wurtzite GaN, Ca on the Ga site adjacent to Sn on the Ga site, charge +1, spin 1/2, about C1 symmetry, nucleus: Sn with 4 N at 2.00 to 2.05 Å, part of the defect, 4.9 Å from the atom with the most spin; HSE06 (remark: rough, as it's sensitive to the k-mesh; the isotropic part lacks core polarization); smallest-magnitude principal value of the ¹¹⁹Sn hyperfine tensor 0.52 MHz; A(¹¹⁹Sn) principal value (middle in magnitude) 1.15 MHz; largest-magnitude principal value of the ¹¹⁹Sn hyperfine tensor 1.18 MHz
rutile SnO<sub>2</sub>, Os on the Sn site, charge +3, spin 1/2, about D2h symmetry, nucleus: Sn with 6 O at 2.05 to 2.12 Å, 5.87 Å from the atom with the most spin, mean of 4 alike; HSE06 (remark: the isotropic part lacks core polarization); smallest-magnitude principal value of the ¹¹⁹Sn hyperfine tensor -13.0 MHz; A(¹¹⁹Sn) principal value (middle in magnitude) -13.1 MHz; largest-magnitude principal value of the ¹¹⁹Sn hyperfine tensor -16.4 MHz